At the r²SCAN level, face-centered cubic Al (+2.25% shear, axes [001] and [110]) shows a ρ(300 K) of 2.2 micro-ohm cm. When unstrained Al (Fm-3m) is measured, the resistivity is 2.6 μΩ cm (bulk).
At the GGA-PBEsol level, In2GaTe3 in P-3m1 (-2% (0001) biaxial strain) shows a ρ(300 K) of 19.6 micro-ohm cm.
At the r²SCAN level, ZrNb2C2 in Immm shows a ρ(300 K) of 17.6 micro-ohm cm.
According to GGA-PBEsol, TaNb2Mo5 in I4/mmm (same cell size and shape as TaW2Mo5) has a ρ(300 K) of 4.1 micro-ohm cm.
At the r²SCAN level, Ta5Cu in Cmmm shows a ρ(300 K) of 44.8 micro-ohm cm.
At the GGA-PBEsol level, V2Cu3Ir3 in P-6m2 (same cell size and shape as V2Ru3Ir3) shows a ρ(300 K) of 44.6 micro-ohm cm.
At the r²SCAN level, BaPtInSn2 in Imm2 shows a ρ(300 K) of 33.1 micro-ohm cm.
At the GGA-PBEsol level, Ir in R-3m shows a ρ(300 K) of 8.7 micro-ohm cm. Experiment gives Ir (phase not stated) a resistivity of 4.7 μΩ cm (around room temperature).
At the r²SCAN level, Pt3Ag in P-6m2 shows a ρ(300 K) of 11.5 micro-ohm cm.
According to r²SCAN, ordered Hf0.75Ti0.25C in Pmmm has a ρ(300 K) of 16.5 micro-ohm cm.
At the r²SCAN level, Ti3Mo3PtAl in R3 shows a ρ(300 K) of 132.9 micro-ohm cm.
According to GGA-PBEsol, ordered Nb0.5Ta0.5WSi in Fmm2 has a ρ(300 K) of 47.7 micro-ohm cm.
At the r²SCAN level, ordered Hf0.5Ti0.5Li in P4mm shows a ρ(300 K) of 38.2 micro-ohm cm.
According to r²SCAN, Mo3Rh5 in Amm2 has a ρ(300 K) of 30.9 micro-ohm cm.
According to r²SCAN, OsO2 in P42/mnm has a ρ(300 K) of 19.1 micro-ohm cm. As measured, OsO2 (P42/mnm) has a resistivity of 60 μΩ cm (single crystal, 300 K, approximate value).
At the GGA-PBEsol level, Ag5AuIn2 in I4/mmm shows a ρ(300 K) of 6.2 micro-ohm cm.
According to GGA-PBEsol, HfTa2Nb3C6 in P4mm has a ρ(300 K) of 21.0 micro-ohm cm.
At the GGA-PBEsol level, Ag3Sn in Pmm2 shows a ρ(300 K) of 7.9 micro-ohm cm. As measured, Ag3Sn (Cu3Ti type (oP8), Pmmn) has a resistivity of 12.5 μΩ cm.
At the GGA-PBEsol level, Ta2TiAl9 in Fmmm shows a ρ(300 K) of 20.4 micro-ohm cm.
At the r²SCAN level, CaRu2Ge2 in I4/mmm shows a ρ(300 K) of 27.1 micro-ohm cm.
At the r²SCAN level, CaIr2SiP in I4mm (same cell size and shape as CaCo2SiP) shows a ρ(300 K) of 15.3 micro-ohm cm.
At the GGA-PBEsol level, LaYGa2Al2 in P-3m1 shows a ρ(300 K) of 40.1 micro-ohm cm.
At the r²SCAN level, ZrAg5Ga in P4/mmm (remark: doubtful) shows a ρ(300 K) of 60.3 micro-ohm cm.
According to GGA-PBEsol, Mg2Y in I4/mmm has a ρ(300 K) of 22.6 micro-ohm cm.